Within r2SCAN, tetragonal LaTcAsO (space group P4/nmm, #129) is found to have a maximum local magnetic moment of 0.83 μ_B, a J_s of 0.14 T, a magnitude of the spin polarisation of the Fermi-level density of states of 13 % and a ferromagnetic stabilization energy relative to the lowest competing magnetic order of 17 meV per magnetic atom. rhombohedral Cu4AsO8 (space group R3m, #160) was studied in r2SCAN, where its maximum local magnetic moment equals 0.96 μ_B, its J_s equals 0.00 T and its ferromagnetic stabilization energy relative to the lowest competing magnetic order equals -20 meV per magnetic atom. orthorhombic MnSe (manganese monoselenide) (space group Cmcm, #63) was studied in PBE, where its maximum local magnetic moment equals 3.61 μ_B, its J_s equals 0.00 T, its magnitude of the spin polarisation of the Fermi-level density of states equals 0.0 % and its ferromagnetic stabilization energy relative to the lowest competing magnetic order equals -311 meV per magnetic atom. Within r2SCAN, orthorhombic CrRe3B2 (space group Cmmm, #65) is found to have a maximum local magnetic moment of 1.85 μ_B, a J_s of 0.00 T, a magnitude of the spin polarisation of the Fermi-level density of states of 0.0 % and a ferromagnetic stabilization energy relative to the lowest competing magnetic order of -118.6 meV per magnetic atom.